DFT results

Compound	System	Theory	Remark	Average Ga 2p binding energy shift for 13 sites occupied by Ga, with respect to the Ga average in the defect-free film [eV]	Ga 2p CLS (min. of 13 Ga sites, site BE minus average Ga BE in the defect-free film) [eV]	Highest gallium 2p binding-energy shift among the 13 sites occupied by gallium, with that element's mean in the defect-free film taken as zero [eV]	Average Zn 2p binding energy shift for 7 sites occupied by Zn, with respect to the Zn average in the defect-free film [eV]	Zn 2p CLS (min. of 7 Zn sites, site BE minus average Zn BE in the defect-free film) [eV]	Highest zinc 2p binding-energy shift among the 7 sites occupied by zinc, with that element's mean in the defect-free film taken as zero [eV]
a-InGaZnO$_{4}$ at a low density of 5.24 g/cm³	nearest metal to an H on metal at an O vacancy holding one H (charge +1)	HSE06 ΔSCF on r²SCAN geometries	not checked against measurements; a learned potential made the glass; without the cell's charged background, about 0.2 eV higher per unit of positive charge; some sites aren't minima in HSE06; some sites include a lasting rearrangement of the glass	0.19	-0.36	0.58	0.32	-0.01	0.90